First-principles data

| crystal | symmetry | method | remark | formation energy from the elements [eV per atom] |
|---|---|---|---|---|
| KTaF6 | R-3 | LDA | doubtful: it includes the strain energy of another functional's geometry | -3.4 |
| MoIr2Cu | P4/mmm | r2SCAN+rVV10 | - | -0.1 |
| SrRh2As2 | I4/mmm | TPSS | - | -0.8 |
| RbKSe | P4/nmm | LDA | doubtful: it includes the strain energy of another functional's geometry | -1.1 |
| HfPt2Au | I4/mmm | r2SCAN-L | - | -0.9 |
| Ag2SbAlSe4 | I-4 | LDA | - | -0.3 |
| Sc3O | P63/mcm | HSE | doubtful: it includes the strain energy of another functional's geometry | -1.5 |
| AgCu2SbO4 | I-42m | SevenNet-l3i5 (machine-learned potential) | doubtful: it relaxed to a cell whose proportions differ from the given one's by over 8% | -0.6 |
| KBr3 | R-3m | HSE | - | -1.0 |
| Na2TlNbO4 | I-42m | GAM | - | -1.8 |
| Li2PtS2 | Cmc21 | r2SCAN+SOC | - | -1.0 |
| SrCd2PtPb | I4mm | GGA-PBEsol | - | -0.4 |
| In2Al | I4/mcm | optB88-vdW | doubtful: it includes the strain energy of another functional's geometry | 0.1 |
| Ag3NiAl4 | P4/mmm | HSE | - | -0.2 |
| MgIrPtZn | F-43m | HSE | doubtful: it includes the strain energy of another functional's geometry | -0.6 |
| Na2MgHfTe4 | P2/m | SCAN+rVV10 | doubtful: it includes the strain energy of another functional's geometry | -1.0 |
| Ca4YScSe6 | C2/m | LDA | doubtful: it includes the strain energy of another functional's geometry | -2.0 |
| In4PAs2Sb | R3m | PET-OMat-S (machine-learned potential) | - | -0.2 |
| CsTaOBr3Cl | P1 | r²SCAN | - | -2.0 |
| ZrHfNbN3 | P3m1 | GGA-PBEsol | - | -1.7 |
| CdSn2As2 | R-3m | BEEF-vdW | - | -0.1 |
| Ca3Cd2Cu2As4 | P-3m1 | GGA-PBEsol | - | -0.7 |
| In6AlSb7 | I-4m2 | PET-MAD-S 1.6 (machine-learned potential) | - | -0.2 |
| CsNa2SbSe3S | Cm | r2SCAN+SOC | - | -1.0 |
| Na2CdGeSeS3 | Cm | GGA-PBEsol | - | -0.8 |
| LaRuGe3 | I4mm | HSE | - | -0.7 |
| BaPbF6 | R-3m | WC | - | -2.7 |
| TaRuZnNi | Pmmm | SCAN | doubtful: it includes the strain energy of another functional's geometry | -0.3 |
| InAuSb2 | Pmm2 | LDA | doubtful: the cells may differ in a second way, such as a distortion that only some of them made, so their differences needn't come from the stated change | 0.1 |
| Cu2CdGeSe2S2 | P1 | HSE | - | -0.5 |
| Ca5SSe4 | Immm | PET-OMat-S (machine-learned potential) | - | -2.0 |
| Ti2PtAl5 | Cmmm | mBEEF | doubtful: it includes the strain energy of another functional's geometry | -0.7 |